First-principles data

When Sc2Ge2Te5 (space group P-3m1) (at 2 GPa) is calculated with DFT-LDA (remark: doubtful: the gap is so narrow that the bands may be inverted), the me* is 0.41 m₀.
When ordered Mg0.25Zn0.75O (space group P3m1) (+2% isotropic strain within the (0001) plane) is calculated with DFT (PBEsol), the me* is 0.19 m₀.
We ran DFT (PBEsol) on Ge5Si9 (space group R3m) (+1% biaxial strain in (10-10), no Poisson relaxation) (remark: doubtful: the gap is so narrow that the bands may be inverted) and found that its me* is 0.27 m₀.
We ran mBJ on MgCdZn4O6 (space group P3m1) (uniaxial strain ε = +1.5% along [1-100]) and found that its me* is 0.48 m₀.
We ran DFT-LDA on ordered In0.25Ga0.75N (space group Pm) (ε = +2% along [010], all other strain components zero) and found that its me* is 0.09 m₀.
We ran DFT (PBE) on Ba2SnS4 (space group Ama2) and found that its me* is 0.50 m₀.
When GeSi2N4 (space group Pm) (at 6 GPa) is calculated with DFT (PBEsol), the me* is 0.43 m₀.
We ran WC on Cu4In3AlO8 (space group P2/m) and found that its me* is 0.47 m₀.
When 6H-carborundum (+1% isotropic strain within the (0001) plane) is calculated with GFN1-xTB (tight binding), the me* is 0.61 m₀. As measured, unstrained SiC (6H, P63mc) has an electron mass of 0.69 m_e.
We ran mBJ on Na3SbSeS3 (space group R3m) (-2.25% biaxial strain in (0001), no Poisson relaxation) and found that its me* is 1.18 m₀.
We ran PBE+D3(BJ) on Mg2Cd2ZnHgTe6 (space group C2) (-0.5% isotropic strain within the (100) plane) and found that its me* is 0.07 m₀.
We ran vdW-DF2 on InScAl2N4 (space group Cm) and found that its me* is 0.25 m₀.
We ran DFT-LDA on YInGa2Al2P6 (space group Cm) and found that its me* is 0.21 m₀.
When ScInSi2O7 (space group C2) is calculated with DFT (PBE), the me* is 0.55 m₀.
When Y3TaO7 (space group Cmmm) (on the lattice of La3TaO7) is calculated with vdW-DF-cx (remark: doubtful), the me* is 0.68 m₀.
When Ga3Al2P4As (space group Cm) (+2% uniaxial strain along [001]) is calculated with DFT-LDA (remark: doubtful), the me* is 0.36 m₀.
When GeSiO4 (space group C2) (at 12 GPa) is calculated with DFT-LDA, the me* is 0.50 m₀.
When ScCuTe2 (space group P3m1) is calculated with DFT (PBEsol) (remark: doubtful: the gap is so narrow that the bands may be inverted), the me* is 0.57 m₀.
We ran DFT (PBEsol) on scandium orthoniobate (ScNbO4) (space group P21) (remark: doubtful) and found that its me* is 2.32 m₀.
We ran r2SCAN meta-GGA on a sheet of SnPtS2Se2 (+1% uniaxial strain in its plane, at right angles to a shortest lattice vector) and found that its me* is 0.47 m₀.
We ran DFT (PBEsol) on HfGeTiO6 (space group Imm2) and found that its me* is 0.59 m₀.
We ran LAK on KYTi2O6 (space group Amm2) (at the lattice parameters of KYHf2O6) and found that its me* is 3.05 m₀.
When ordered Se1.5S5.5As (space group P-1) (uniaxial strain ε = +1.6% along [001]) is calculated with PBE+D3(BJ) (remark: doubtful), the me* is 0.58 m₀.
We ran DFT (PBE) on Ge3Si11 (space group Imm2) and found that its me* is 0.29 m₀.